Computed values

When Ba5Zn [C2/m, No. 12] is calculated with r2SCAN, the fractional change in magnetic moment per fractional change in volume is 0.35 and the incompressibility K is 10.1 GPa.